DFT results

compound  space group  system  method  remark  result
Si0.5Ge0.5(100), with OH on each dimer's Si and H on its Ge, on alternate sides of the row  -  (dimethylamino)trimethylsilane adsorbed, 1.22 nm² cell, gas at 10 Pa  transition-state theory on HSE06-D3(BJ)//r2SCAN+rVV10  not checked against measurements; one random arrangement of the alloy  log10 of the equilibrium fractional coverage by the intact molecule, ignoring reactions (250 °C) -5.9
OH-covered a-InGaZnO<sub>4</sub> with 6.9 OH nm⁻²  -  reaction O-H* + ZnEt2 → O-ZnEt* + C2H6 (first ligand exchange), 1.16 nm² cell  r2SCAN+rVV10  this method missed its lab check on barriers; one patch of a glass that a learned potential made  activation barrier (from the adsorbed state) 0.55 eV; transition-state energy (relative to the separated reactants) -0.76 eV; reverse barrier (from the adsorbed products) 1.12 eV; overall barrier (largest rise from any state to a later one, desorption included) 0.55 eV
RuAl (ruthenium aluminide)  Pm-3m  tantalum on the ruthenium site  DFT (r2SCAN)  -  relaxation volume (216-site supercell) 7.3 Å³; distance from the defect atom to the nearest Al atom 2.77 Å; Bader charge of the Ta defect atom 0.79 e
amorphous In2O3  -  In atom (bonded to 5 O; 3.16 Å from the defect) at interstitial H (charge -1; as H on metal; nearest metals In at 1.8 Å, In at 1.9 Å, In at 3.2 Å, In at 3.3 Å and In at 3.4 Å)  LAK on r2SCAN geometries  such values missed their lab check, which had only other elements; a learned potential made the glass; usually not the lowest form at this charge; includes a lasting rearrangement of the glass  quadrupole coupling C_Q of ¹¹⁵In 247 MHz
amorphous indium zinc oxide (2:1 In:Zn) with one O replaced by N  -  mean over sites  HSE06 (relaxed in HSE06)  a learned potential made the glass; not checked against measurements, and a related check on crystals missed  transition level below conduction band (+1/0) 0.11 eV; transition level below conduction band (0/-1) 0.40 eV; transition level above valence band (+1/-1) 1.70 eV; transition level above valence band (+1/0) 1.87 eV; transition level above valence band (0/-1) 1.57 eV
Mg at the Rh Σ3 (112)[1-10] symmetric tilt GB (fcc)  -  one solute atom per 0.71 nm²  RPBE  only its sign in r2SCAN was checked against measurements  Rice-Wang change in the work of separation per solute atom (negative if embrittling) (solute left where the cleavage finds it) -0.13 eV
an interstitial O2 molecule in amorphous Ga2O3  -  at a site beside a void where it rests at charge 0 as a triplet O2 molecule, with O bonded to no metal, and O bonded to no metal  hybrid DFT (HSE06)  a learned potential made the glass; not checked against measurements, and a related check on crystals missed; one site in one model  transition level below conduction band (0/-2) 1.26 eV; transition level below conduction band (0/-1) 1.45 eV; transition level below conduction band (-1/-2) 1.08 eV
bare non-crystalline Al<sub>2</sub>O<sub>3</sub>  -  surface Al atom (bonded to 4 O; 2.4 Å below the adsorbate-free surface's top heavy atom) beside reacted SiCl4 (split into Cl2Si (on O) and 2 × Cl (on Al)), coverage 0.90 per nm²  PBEsol ΔSCF on r2SCAN+rVV10 geometries  its lab check passed, but had no case like this; one small patch, and a learned potential made the glass; its calibration, in a metal, may not carry over; other products may be lower  core-level Al 2p3/2 binding energy (from the vacuum level of the adsorbate-free surface, calibrated to one measured line) 80.37 eV
amorphous Ta2O5 with 4.7 OH per nm²  -  band of the torsion of OH bonded to Ta (mixed with the Ta-O stretch of OH bonded to Ta; one mode per cell), 1.3 nm² cell  DFT (PBEsol)  not checked against measurements; one small patch, and a learned potential made the glass; rough, from few k-points  infrared intensity (per cell, summed over both in-plane directions) 120 km/mol
added Sn atom in a-Ti<sub>42</sub>C<sub>17</sub>N<sub>41</sub>  -  relaxed from the largest voids, mean over sites  RPBE on r2SCAN geometries  not checked against measurements; a learned potential made the glass; the glass settled further at some sites  solution energy (against bulk Sn) 1.50 eV
anatase-phase TiO<sub>2</sub> with 2 Ti replaced by Ta and 2 O replaced by N in a cell of 8 formula units  -  lowest arrangement found, stress-free, space group P2221, the ideal anatase cell's axes a ≤ b  PBEsol on r2SCAN+rVV10 geometries  not checked against measurements  mean Born effective charge of Ti along a 6.38 e; mean Born effective charge of Ti along b 6.38 e; mean Born effective charge of Ti along c 6.05 e; mean Born effective charge of Ta along a 7.76 e; mean Born effective charge of Ta along b 7.76 e; mean Born effective charge of Ta along c 5.94 e
gaseous Mo(CO)(N2)  -  name: carbonyl(dinitrogen)molybdenum  B2GP-PLYP-D3(BJ)//ωB97X-D3(BJ)  the singlet is spin-contaminated, so the true gap may differ much; a ground state's spin is unsure  electronic energy of the singlet relative to the quintet 0.04 eV
an O vacancy near the interface of amorphous HfO2 on amorphous In3GaZn2O8  -  5.0 Å into the amorphous In3GaZn2O8 from interface 1, at a site bonded to 3 Ga + 1 Zn, Fermi level at the VBM of amorphous In3GaZn2O8, against O2 molecules  DFT (r2SCAN)  one site in one model; the defect moves or rebonds away from this site; a lower structure may be missing; not checked against measurements  formation energy (charge +2) -0.31 eV
wurtzite BeO  P63mc  C on Be's site, charge +2, no free-carrier scattering, 1e20 defects/cm³, averaged over directions  PBEsol (partly with r2SCAN force constants) + T-matrix and Boltzmann transport  the same calculation in r2SCAN missed its lab check on dopants that give free carriers; the defect's scattering is probably a little low  lattice thermal conductivity at 300 K (free paths limited by boundaries to 20 nm) 40.6 W/(m K); lattice thermal conductivity at 300 K (free paths limited by boundaries to 100 nm) 85.3 W/(m K); lattice thermal conductivity at 300 K (free paths limited by boundaries to 1000 nm) 145 W/(m K)
aqueous cleavage of the Hf-O bond of Hf(OH)3-OAl(OH)2(H2O) (a cluster model of doped or mixed HfO2) by H2O2 (keeping its O-O bond)  -  3 further explicit waters, etchant at 1 mol/L, a path on which the metal first binds the new group  ωB97M-V/SMD//B3LYP-D4  this method missed its lab check; the metal has fewer neighbors than in many solids, so may react far more easily than its film; the metal may hold too few waters; ωB97M-V's barriers on metals are below measured ones; forms with a further bridge, which can be much lower, were left out  Gibbs energy barrier at 25 °C (largest rise from the reactants or any minimum reached first) 50.4 kJ/mol; log10 of the Eyring rate per bond in s⁻¹ (25 °C, 1 mol/L of etchant) 4.0
O-vacancy defect near the interface of an amorphous Al<sub>2</sub>O<sub>3</sub> film on amorphous InGaZnO<sub>4</sub>  -  2.0 Å into the amorphous Al2O3 from interface 2, at a site bonded to 2 Al, Fermi level at the VBM of amorphous InGaZnO4, against O2 molecules  DFT (r2SCAN)  one site in one model; not checked against measurements  formation energy (charge +1) 4.06 eV; formation energy (charge 0) 6.12 eV
NO on Al-terminated γ-TiAl(110)  -  -  rev-vdW-DF2  this method missed its lab check on binding energies  harmonic free energy of adsorption at 10 Pa (200 °C) -2.60 eV; harmonic free energy of adsorption at 10 Pa (300 °C) -2.34 eV; harmonic free energy of adsorption at 10 Pa (400 °C) -2.08 eV
(001)-oriented SnF<sub>4</sub> surface  -  reaction Sn* + F* + SiCl4(g) → SnCl* + SiFCl3(g) at a top Sn atom (originally bonded to 6 F), 1.65 nm² cell  ωB97M-V//r2SCAN+rVV10  not checked against measurements  reaction energy of the ligand's uptake -0.88 eV
AlN (aluminum nitride)  -  silicon on the aluminum site, net spin 1 μB at charge 0 and 0 μB at charge -1  DD-r2SCAN  one charge is never the lowest (negative U)  transition level above valence band (0/-1) 6.00 eV; transition level below conduction band (0/-1) 0.65 eV
amorphous Ga-Zn-O with Ga:Zn = 2:1  -  Zn atom (bonded to 4 O; to 5 O without the defect; 3.20 Å from the defect) at interstitial H (charge -1; as H on metal; nearest metals Ga at 1.6 Å, Ga at 1.9 Å, Ga at 2.6 Å, Zn at 2.7 Å and Zn at 3.2 Å)  DFT (r2SCAN)  not checked against measurements; a learned potential made the glass; usually not the lowest form at this charge; without the cell's charged background, about 0.2 eV higher per unit of positive charge; with the core hole its sign may differ  initial-state Zn 1s binding-energy shift (relative to its element's mean in the defect-free film) 0.17 eV; initial-state Zn 1s binding-energy shift (relative to the same atom without the defect) 0.34 eV
the gas-phase dissociative ionization e⁻ + V(OiPr)2 → V(OiPr) + OiPr⁺ (rearranged) + 2 e⁻  -  -  B2GP-PLYP-D3(BJ)//ωB97X-D3(BJ)  not checked against measurements  thermochemical threshold energy at 0 K 10.62 eV
added K atom in a-TaN  -  relaxed from the largest voids, mean over sites  PBEsol on r2SCAN geometries  not checked against measurements; a learned potential made the glass; the glass settled further at some sites  solution energy (against bulk K) 1.82 eV
H<sub>3</sub>O⁺-promoted hydrolysis of the Ge–O bond of the SiGe oxide model cluster Ge(OH)<sub>2</sub>F-OSiH<sub>3</sub> in water  -  3 further explicit waters, etchant at 1 mol/L, associative path  ωB97M-V/SMD//B3LYP-D4  this method missed its lab check; probably too high, as the hydronium must stay beside the bond  electronic energy of the product complex relative to the separated reactants -27.7 kJ/mol
O_N in an MIM capacitor (orthorhombic Hf<sub>0.5</sub>Zr<sub>0.5</sub>O<sub>2</sub> insulator, TiN(111) electrodes)  -  1.2 Å inside the electrode from interface 1, at a site bonded to 6 Ti, 6.3×10¹³ per cm²  hybrid DFT (HSE06)  one site in one model; run without spin  Bader charge of the O atom -1.51 e